[PET-OMat-S+D3(BJ) (machine-learned potential)] Nb₂Sn₃S₁₀ [No. 12]: formation energy = -0.71 eV per atom
[GLLB-SC] Pb₃Be₃S₂Se₄ [No. 8], [010] axis strained uniaxially by -0.75% (remark: doubtful): mean electron effective mass = 1.10 electron masses
[WC] RhCo₂Ni₈ [No. 12]: density of states within about 0.4 eV of the Fermi level = 1.333 states/eV per atom, spin polarisation near the Fermi level = -51.51 %, largest spin moment on one atom = 1.761 μB
[DFT-r2SCAN] Sc₄FePd [No. 123], at the lattice parameters of Sc₄FeCo: density of states within about 0.2 eV of the Fermi level = 0.680 states/eV per atom